Computed values

Experimentally, CdTe (zinc blende, F-43m) has an electron affinity of 4.28 eV (300 K). With PBE0@PBE, we obtain for the (10-10) surface of wurtzite CdTe in P63mc (8.1 Å film) an electron affinity of 3.45 eV.
With r²SCAN+D3(BJ), we obtain for a two-dimensional structure of MoW2S3Te3 (remark: doubtful) an electron affinity of 4.73 eV.
Experimentally, AlN (P63mc) has an electron affinity of 1.9 eV. Calculations on the (10-10) surface of wurtzite AlN in P63mc (13.5 Å film) with SCAN yield an electron affinity of 2.74 eV.
Calculations on a zinc blende SiGe(110) slab in F-43m, #216 (3.9 Å film, hydrogen-capped) with r²SCAN yield an electron affinity of 2.73 eV.
Calculations on a monoclinic zinc tungstate(001) slab (9.9 Å film) with HSE06@PBE yield an electron affinity of 4.29 eV.
Calculations on a slab model of the (010) surface of K2Au2GeSe4 (about 10 Å thick (on the ordered crystal's own axes)) with PW91 yield an electron affinity of 3.61 eV.
When HfO2 (phase not stated) is measured, the electron affinity is 2.5 eV. Calculations on a rutile hafnium oxide(001) slab in P42/mnm, #136 (8.0 Å film) with r²SCAN yield an electron affinity of 1.67 eV.
With PBE, we obtain for a CdSiBi2(110) slab in I-42d, #122 (11.5 Å film) an electron affinity of 3.94 eV.
With HSE06@PBE, we obtain for a two-dimensional structure of PbO (lead(II) oxide) in P4/nmm, #129 (2 layers) an electron affinity of 2.07 eV.
When NaCl (Fm-3m) is measured, the electron affinity is 0.5 eV (single crystal, from Ag vacuum threshold minus Ag contact barrier, internal photoemission threshold). Calculations on the (110) face of NaCl (sodium chloride) (5.9 Å film) with WC yield an electron affinity of 1.95 eV.
Calculations on a Ge3SSeTe(11-20) slab in P3m1, #156 (7.9 Å film) with PBEsol yield an electron affinity of 4.11 eV.
Calculations on a two-dimensional structure of Ga2TeSe in R3m, #160 (2 layers) with PBEsol+D3 (remark: doubtful) yield an electron affinity of 3.86 eV.